Computed values

When In2 Pd1 Pt1 (P4/mmm) is calculated with r2SCAN meta-GGA, the heat of formation is -0.52 eV atom⁻¹.
We ran r2SCAN meta-GGA on RbHf8Nb3N12 (P-6m2) and found that its heat of formation is -1.62 eV atom⁻¹.
We ran r2SCAN+rVV10 on In2Se2S (I41md) and found that its magnetic moment is 0.00 μB per atom.
We ran r2SCAN+rVV10 on ordered Mg0.5Hg0.5Te (P-4m2) and found that its ρ is 5.86 g cm⁻³, its E_hull (compound itself excluded from the hull) is 15 meV atom⁻¹ and its cohesion energy is 2.47 eV atom⁻¹.
When As7 Bi23 Mo1 Sb1 Se24 (Cm) is calculated with r2SCAN+rVV10 (remark: the magnetic order is undecided), the magnetic moment is 0.05 μB per atom.
We ran DFT (PBEsol) on the (110) ordered Co3Ir2ZnGa3.5Al0.5 surface (C2/m) and found that its surface formation energy is 2.20 J m-2.
When Sr5V3O13 (P63/m) is calculated with r2SCAN meta-GGA, the maximum local moment m_max is 0.89 μ_B, the spontaneous magnetization is 0.00 T and the energy of the lowest non-ferromagnetic order relative to the ferromagnetic state is -5 meV per magnetic atom.
We ran r2SCAN meta-GGA on ordered K1.5Na0.5FeO4 (C2/c) and found that its heat of formation is -1.55 eV atom⁻¹.
We ran r2SCAN meta-GGA on the (230) Al1 Li1 S4 Zn2 surface (Pc) and found that its surface formation energy is 0.54 J m-2.
We ran HSE06 hybrid DFT on Bi3 La1 O6 (Ia-3) and found that its theoretical energy band gap is 3.71 eV.
We ran DFT-LDA on Pd2 Sc1 Sn2 Ti1 (P-4m2) and found that its magnetic moment is 0.00 μB per atom.
We ran r2SCAN meta-GGA on the (130) N2 Ti4 Zn1 surface (Cmcm) and found that its DFT-r2SCAN adsorption energy of atomic fluorine is -2.65 eV.